Q: What does MACE-MPA-0+D3(BJ) (machine-learned potential) give for LaLuO3 [Pmn21]?
A: The enthalpy of formation is -3.66 eV atom⁻¹.

Task: estimate the HSE06 result for C2Hf2In2TiV3 [Fmmm].
Answer: enthalpy of formation -0.41 eV atom⁻¹

Q: What does PBEsol give for Sm2ZnGa [P4/mmm]?
A: The enthalpy of formation is -0.41 eV atom⁻¹.

Task: estimate the SevenNet-0 (machine-learned potential) result for ZrSn3O8 [I-42m].
Answer: enthalpy of formation -1.99 eV atom⁻¹

Q: What does r²SCAN give for CdMg5O6 [P2/m]?
A: The enthalpy of formation is -2.68 eV atom⁻¹.

Q: What does PET-OMat-S (machine-learned potential) give for AlCMoTa [P63mc]?
A: The enthalpy of formation is -0.38 eV atom⁻¹.

Q: What does r²SCAN+rVV10 give for ordered Mg0.5Cd0.5S0.75Se0.25 [R3m]?
A: The enthalpy of formation is -1.22 eV atom⁻¹.

Q: What does PBEsol give for La2O12Ta2Y3 [C2/m]?
A: The enthalpy of formation is -3.37 eV atom⁻¹.

Task: estimate the HSE06 result for CGe2Si4Sn [Cm].
Answer: enthalpy of formation 0.44 eV atom⁻¹

Task: estimate the r²SCAN+rVV10 result for Ca3SSi [Imma] (remark: doubtful: it includes the strain energy of another functional's geometry).
Answer: enthalpy of formation -1.16 eV atom⁻¹

Q: What does r²SCAN give for Pt3Ti2 [C2/m]?
A: The enthalpy of formation is -0.98 eV atom⁻¹.

Task: estimate the SCAN+rVV10 result for Br4CsInRb2 [P2/m].
Answer: enthalpy of formation -1.78 eV atom⁻¹

Q: What does MACE-MPA-0 (machine-learned potential) give for ScZn2 [P6/mmm]?
A: The enthalpy of formation is -0.37 eV atom⁻¹.

Q: What does LDA give for ordered BaSi0.5Ge0.5O3 [Fm-3m] (remark: doubtful: it includes the strain energy of another functional's geometry)?
A: The enthalpy of formation is -2.81 eV atom⁻¹.

Q: What does HSE06 give for Fe2PbSn [Imm2]?
A: The enthalpy of formation is 0.12 eV atom⁻¹.

Q: What does optB88-vdW give for Al2AsB3P4 [R3m] (remark: doubtful: it includes the strain energy of another functional's geometry)?
A: The enthalpy of formation is -0.27 eV atom⁻¹.